Calculated properties

polar orthorhombic HfO2 (space group 29) with cation-site Y at 6.25% and compensating O vacancies on 1.56% of the O sublattice, ε = -2% (biaxial), (001) film, Hf30Y2O63 SQS supercell, uniform P reversal, oxygen moving across the cation planes via a Pbcm structure; r2SCAN+rVV10 (remark: not checked against measurements); transition-state energy for polarization switching, relative to the initial polar state 145.3 meV per formula unit; end-point energy difference of the switching path (final minus initial) at fixed dopant arrangement 2.6 meV per formula unit; spontaneous polarisation along c, taken as half the switched charge 66.7 μC/cm2
decomposition of surface-bound Ni(CO)3 to surface-bound Ni(CO)2 and CO on aluminum-terminated NiAl(100); r2SCAN+rVV10//rev-vdW-DF2 (remark: this method puts whole depositions too far uphill); energy of reaction with all species adsorbed separately -1.73 eV
alpha-Al2O3, arsenic atom occupying an oxygen lattice site, neutral spin-1/2 defects at 1×10²⁰ cm⁻³, direction-averaged; r2SCAN + T-matrix and Boltzmann transport (remark: this method missed its lab check; leaves out scattering by the defect's spin or reorientation); LTC at 300 K with the defect modelled solely by its mass difference ΔM 32.9 W/mK; lattice thermal conductivity κ_L at 300 K including only the force-constant perturbation of the defect 27.5 W/mK
V_O + 2H defect close to the orthorhombic Hf0.5Zr0.5O2(100)/amorphous Al2O3 interface, within non-crystalline Al2O3, 0.0 Å from interface no. 1; HISS (remark: one site in one model; a lower structure may be missing; the passivant doesn't stay bonded at the defect; a nearby site is lower; a lower state of another sort isn't counted; its depth differs with its charge; not checked against measurements); passivation energy ΔE_pass relative to gas-phase H2 (negative = exothermic), E_F at midgap of orthorhombic Hf0.5Zr0.5O2 -0.98 eV
monoclinic HfO2 (P21/c), complex of a lutetium atom occupying a hafnium lattice site and a tin atom occupying a hafnium lattice site, charge +1, spin 1, about C1 symmetry, nucleus: Lu with 7 O at 2.19 to 2.38 Å, part of the defect, 2.23 Å from the atom with the most spin; DD-PBE0 on HSE06 geometries; Voronoi spin population of the atom 0.009 electrons
the aqueous oxidation of the Si-Si bond of SiH2-Si on an edge of a ten-atom cage cut from silicon and capped with H, as on a (100) face (a cluster model of silicon) by H2O2 with NH3, 3 further explicit waters, etchant at 1 mol/L, its parts already together, multistep oxidation; LC-ωPBE-D3(BJ)/SMD//B3LYP-D4 (remark: this method missed its lab check); Δ‡G at 25 °C (greatest increase from the reactants or any preceding local minimum) 109.8 kJ/mol; log10 of the reaction rate per bond in 1/s from the Eyring equation at 25 °C with the preassociated etchant complex at 1 M -6.4
SiHI2 on Si-terminated CoSi2(111) with 1.8 preadsorbed PF3 per nm², periodic surface cell of 1.12 square nanometres; rev-vdW-DF2 (remark: this method missed its lab check on clean surfaces; an adsorbed state may be short-lived); E_ads − E_ads(clean surface), positive if weaker -0.02 eV
otherwise H-covered 3C-SiC(001)-2×1, reaction H2(g) + Cl* → H* + HCl(g) (exchange with a surface group; the two bonds swap partners) at a surface Si atom, a neighbouring Si bears H, 1.52 nm² cell; HSE06-D3(BJ)//r2SCAN+rVV10 (remark: not checked against measurements); ΔE‡ (from the adsorbed state) 2.09 eV; transition-state energy relative to the separated reactants 2.04 eV; backward barrier from the adsorbed products 1.41 eV
amorphous 2:1:2 indium-gallium-zinc oxide, O vacancy holding one H (charge 0; as H on metal; the missing O was bonded to 2 Ga and 1 Zn; nearest metals Ga at 1.7 Å, Zn at 1.9 Å, Ga at 2.3 Å, Zn at 3.0 Å and In at 3.4 Å); LAK on r2SCAN geometries (remark: not checked against measurements; a learned potential made the glass; it may ionize in a larger cell; this form is never the stable one in HSE06); root-mean-square width of the entire electron spin resonance spectrum arising from indium, gallium and hydrogen hyperfine interactions 132.8 mT; square root of the second central moment of the full EPR spectrum due to In, Ga and H hyperfine interactions without the nucleus contributing most 27.1 mT; spin participation ratio (as a fraction of a cell of about 160 atoms) 0.030
HfSiO4 (I41/amd), complex of a fluorine atom occupying an oxygen lattice site and a hydrogen interstitial, charge -1, spin 1/2, about C1 symmetry, nucleus: H with 1 Si at 1.47 Å, part of the defect, 2.63 Å from the atom with the most spin; DD-PBE0 on HSE06 geometries (remark: this charge is never the stable one); ¹H isotropic hyperfine coupling constant -15.3 MHz; axial component b of the ¹H hyperfine tensor (with A∥ = a + 2b) 8.11 MHz; Voronoi spin population of the atom 0.077 electrons
polar o-ZrO2 co-doped on the cation sublattice with La (6.25%) and Ta (6.25%), film orientation (001), biaxial strain +2%, one Zr28La2Ta2O64 SQS, switching path: uniform, via tetragonal; DFT-PBEsol (remark: not checked against measurements; the tetragonal structure is distorted); end-point energy difference of the switching path (final minus initial) at fixed dopant arrangement -6.5 meV per formula unit; spontaneous polarisation along c, taken as half the switched charge 43.2 μC/cm2
Ti2N (P42/mnm), niobium diffusion via vacancies, substitutional on the Ti site, paired with V_Ti; PBEsol on r2SCAN geometries (remark: not checked against measurements); vacancy–solute binding energy, positive for attraction 0.18 eV
Ir (Fm-3m), Mn_Ir + N_i defect complex, 108-atom host supercell, defects separated by 1.80 Å, no host atom adjacent to both, 3 iridium atoms next to the nitrogen; DFT-r2SCAN; closest N-Ir contact 1.91 Å
O vacancy near the amorphous Al2O3/amorphous SiO2 interface, 5.2 Å into the amorphous Al2O3 from interface 1, total charge 0, reaction: among the atoms of the O vacancy + H2, a step that breaks Al-O, Al-H, Al-H, Al-O, Al-H and Al-O and forms Al-O, Al-O, Al-O and Al-H; HISS (remark: one path at one site in one model; the products have a lower arrangement; the end differs between HSE06 and r2SCAN; not checked against measurements); final-state energy relative to the isolated neutral site and gas-phase H2 -1.27 eV
near-interface O vacancy in GeO2/Ge(001), 0.6 Å into the amorphous GeO2 from interface 1, total charge 0, reaction: among the atoms of Ge-Ge + NH3, a step that breaks N-H and forms Ge-H; DFT-r2SCAN (remark: one path at one site in one model; a more direct path may be much lower; an end point may not be fully relaxed; the path dips below its start; not checked against measurements); forward barrier height 0.37 eV
unsupported w-AlN(0001) film (P6_3mc, 7 cation layers), 2×2 surface cell, positive face with 3 OH⁻ added, negative face with 3 H⁺ added, 1 Sc replacing Al per 33 Å² cell, located in the positive face's outermost cation layer; LDA on r2SCAN+rVV10 geometries (remark: not checked against measurements; includes a lasting rearrangement of the host); solution energy (taking up rock-salt ScN and giving off wurtzite AlN) -0.246 eV per Sc
Cu segregant at the Σ3 (112)[1-10] STGB in bcc W, 0.74 nm² per solute atom; DFT-PBEsol (remark: only its sign in r2SCAN was checked against measurements); Rice-Wang change in cleavage work per impurity atom (negative when embrittling), impurity at its minimum-energy site on either cleaved surface -1.23 eV
rutile GeO2 (P42/mnm), complex of an arsenic atom occupying a germanium lattice site and a silicon atom occupying a germanium lattice site, charge 0, spin 1/2, about C2v symmetry, nucleus: Ge with 6 O at 1.86 to 1.91 Å, 3.48 Å from the atom with the most spin, mean of 2 alike; DFT-HSE06 (remark: this charge is never the stable one; the isotropic part lacks core polarization); ⁷³Ge principal hyperfine coupling constant of smallest magnitude -16.9 MHz; ⁷³Ge A-tensor principal component (second largest in magnitude) -16.9 MHz; principal component of A(⁷³Ge) with the largest absolute value -17.7 MHz
Sn on Ga's site near the interface of amorphous Al2O3 on amorphous InGa3Zn2O8, 0.7 Å into the amorphous InGa3Zn2O8 from interface 1, at a site bonded to 4 O, Fermi level at the VBM of amorphous InGa3Zn2O8, against grey Sn and α-Ga; DFT-HSE06 (remark: one site in one model; includes a wider rearrangement of the stack; not converged with the cell's size; a hybrid's energy for a metal is a doubtful reference; not checked against measurements); formation energy (q = -1) 4.32 eV
an adatom of Co on free-standing monolayer 1T-HfS2; rev-vdW-DF2 (remark: its spin or shape changed in this method; such values missed their lab check); (1+/2+) thermodynamic transition level above the valence band edge -0.49 eV; (1+/2+) thermodynamic transition level below the conduction band edge 1.72 eV; (+2/+1) charge transition level relative to the vacuum level -7.01 eV
one adsorbed Sb atom on an Ag(100) substrate; RPBE (remark: the same calculation in r2SCAN+rVV10 missed its lab check on barriers); minimum activation energy for surface diffusion by hopping 0.718 eV; exchange diffusion barrier with a surface atom 0.553 eV
alpha-GaN, complex of a cadmium atom occupying a gallium lattice site and a silicon atom occupying a gallium lattice site, defect charge 0, C1 point symmetry; HSE06 at r2SCAN's lattice (remark: the defect has a further local mode, which wasn't calculated); average Si–N bond length over 4 bonds to the defect Si 1.773 Å
oxygen vacancy with incorporated selenium near the interface between amorphous Al2O3 and the amorphous InGaZnO4 beneath it, within non-crystalline InGaZnO4, 0.2 Å from interface no. 1; DFT-HSE06 (remark: one site in one model; a metastable level; the glass itself may hold the carrier; the passivant doesn't stay bonded at the defect; includes a wider rearrangement of the stack; an unsure charge correction; its depth differs with its charge; this method missed its lab check); defect level (+4/+3) above E_V of a-InGaZnO4 2.43 eV; defect level (+3/+2) above E_V of a-InGaZnO4 2.13 eV
single gold adatom at a close-packed step of Ta(110); transition-state theory on r2SCAN+rVV10 with PBEsol's prefactor (remark: this method missed its lab check on barriers; the program warned about an electronic state; the slab's magnetism may be an artefact; the prefactor is assumed, and may be tenfold off); step-edge exchange rate per path for adatom descent at 25 °C 9e-05 s⁻¹; step-edge exchange rate per path for adatom descent at 100 °C 0.15 s⁻¹; step-edge exchange rate per path for adatom descent at 250 °C 660 s⁻¹; step-edge exchange rate per path for adatom descent at 400 °C 71000 s⁻¹
ordered Hf0.5Zr0.5O2 (Pc), complex of a scandium atom occupying a hafnium lattice site and a hydrogen interstitial, 0 charge state, polar o-phase, Hf and Zr ordered on alternate (001) planes; DFT-r2SCAN; atoms-in-molecules (AIM) charge of one oxygen atom 4.7 Å from the defect's center -1.34 e; atoms-in-molecules (AIM) charge of one oxygen atom 5.0 Å from the defect's center -1.33 e
Hf0.5Zr0.5O2 (Pca2₁), ε = +1% (biaxial), (101) film, Hf16Zr16O64 SQS supercell, uniform P reversal, oxygen moving across the cation planes via a Pbcm structure; r2SCAN+rVV10 (remark: this method missed its lab check; real films switch at far lower fields); forward intrinsic coercive field (maximum-slope estimate from the switching path) 16.8 MV/cm; theoretical intrinsic coercivity from the steepest slope of the polarization-reversal path, backward 16.8 MV/cm
amorphous In-Zn-O with In:Zn = 1:2, O atom (bonded to 3 In; 3.75 Å from the defect) at an O vacancy holding one H (charge -1; as H on metal; the missing O was bonded to 2 In and 2 Zn; nearest metals Zn at 1.9 Å, In at 1.9 Å, Zn at 2.4 Å, In at 2.6 Å and Zn at 3.0 Å); DFT-r2SCAN (remark: such values missed their lab check; a learned potential made the glass; it may ionize in a larger cell; metals trap two of the electrons, and in HSE06 such forms are almost never as stable as charge +1); ¹⁷O QCC (C_Q) 4.01 MHz; quadrupole asymmetry parameter η 0.71
lone Y atom on otherwise adsorbate-free θ-TaN(0001) with Ta as the outermost layer; rev-vdW-DF2; nearest-neighbor Ta distance at the saddle point of the minimum-barrier hop 2.99 Å; elevation above the unadsorbed surface's outermost atom at the activated state of the easiest hop 2.47 Å; Bader charge at the transition state of the lowest-barrier hop 1.03 e; adatom spin moment magnitude (Hirshfeld) at the lowest-barrier hopping saddle point 0.00 Bohr magnetons
a-SiO2/ML-MoS2, Si atom (bonded to 3 O at 1.61 to 1.65 Å and 1 Si at 2.43 Å; 1.4 Å from the defect's centre; 7.1 Å into the amorphous SiO2 from the other interface) at an O vacancy (charge 0; 7.6 Å into the amorphous SiO2 from the interface) in a stack; r2SCAN ΔSCF on HSE06+D3(BJ) geometries (remark: atoms' shifts narrowly missed their lab check; one small model of the interface; the frozen core made Si's shifts 12% too large in test molecules); Si 2p core-electron binding energy shift (ΔCEBE), zeroed at the interior average of the amorphous SiO2 film without the defect -0.75 eV
(101) surface of α-cristobalite SiO2 with a single-silanol density of 4.9 nm⁻², Si atom (in C4H12NOSi; bonded to H, O and N, and to O of the surface) of the adsorbed product of the step O-SiH2(NHtBu)* + OH → O-SiH(NHtBu)(OH)* + H (earlier: SiH2(NHtBu)2 binds at O-H and loses NHtBu as tBuNH2), adsorbate coverage of 0.61 per nm²; PBEsol ΔSCF on r2SCAN+rVV10 geometries (remark: not checked against measurements; the product may have lower forms); core-level Si 2p3/2 binding-energy shift (relative to Si bonded to 2 H and 2 N in gaseous SiH2(NHtBu)2) 1.33 eV
gaseous P(OH)(OiPr)2, name: hydroxydiisopropoxyphosphine; ωB97X-D3(BJ); zero point energy (ZPE) 5.834 eV
bare C54-TiSi2(001), surface Ti atom (bonded to 8 Si, and to P of the adsorbate; 0.1 Å below the adsorbate-free surface's top heavy atom) beside intact adsorbed PCl3, coverage 0.64 per nm²; PBEsol ΔSCF on r2SCAN+rVV10 geometries (remark: its lab check passed, but had no case like this; the thin slab distorts; the surface is metastable, as it has a lower form; at best metastable, as a reacted form is lower); XPS chemical shift of Ti 2p3/2 from the substrate component 0.07 eV